* vacuum-separated ZrO<sub>2</sub> (001) slab containing 6 cation planes and constructed from the non-centrosymmetric orthorhombic structure (space group Pca2_1), spontaneous polarization along c, positive termination takes up 1 NH<sub>2</sub>⁻ and negative termination 1 H⁺, both per 27 Å²: r²SCAN+rVV10 (remark: not checked against measurements) surface stress f<sub>xx</sub> (x along the 5.06 Å cell edge, tensile > 0) 1.67 N/m, τ<sub>⊥</sub> (surface stress normal to the 5.06 Å cell edge, tension positive) -0.76 N/m, abs. shear surface stress (along the 5.06 Å cell axis) 2.22 N/m
* a-Si<sub>3</sub>N<sub>4</sub> with 4.3 NH<sub>2</sub>/nm² and 4.3 NH/nm², MoO2Cl2 adsorbed on a full inhibitor layer of benzoic acid (bound by PhCOOH + NH2* → C7H5O2* + NH3; 4.3 per nm²), 1.16 nm² periodic slab model: HSE06-D3(BJ)//r²SCAN+rVV10 (remark: not checked against measurements; one patch of a glass that a learned potential made; the slab has a lower form) energy change on adsorption of the intact molecule (negative if bound) -0.50 eV
* Si(100)(2×1)-H, one H atop each dimer atom, etch step (*Si)SiCl3 + HCl(g) → *SiH + SiCl4(g) (HCl breaking the last Si-Si back bond; once the site has reacted with 2 HCl), in-plane supercell area: 1.18 nm2: RPBE//r²SCAN+rVV10 (remark: not checked against measurements; includes a rearrangement after desorption; other bonds change too) energy change on desorption of the gaseous product -1.91 eV
* α-cristobalite SiO<sub>2</sub>(101) surface with 4.9 single silanol groups per nm², surface O atom (bonded to H and Si, and to Al of the adsorbate; 0.3 Å below the adsorbate-free surface's top heavy atom) beside intact adsorbed AlH3(NEtMe2), surface coverage 0.61 nm⁻²: r²SCAN ΔSCF on r²SCAN+rVV10 geometries (remark: its lab check passed, but had no case like this) oxygen 1s ionisation energy referred to the adsorbate-free surface's vacuum level after calibration against a single measured line 538.91 eV, O 1s BE shift from the substrate signal 0.94 eV, initial-state term of ΔE<sub>B</sub>(O 1s) relative to the substrate line 0.73 eV, final-state contribution to the O 1s core-level shift relative to the substrate peak 0.21 eV